First-principles data

Within r2SCAN, NiCo2 in P-3m1 is found to have a volume of 10.6 A^3/atom.

CaEr2S4 in Pnma was studied in r2SCAN, where its volume equals 23.1 A^3/atom.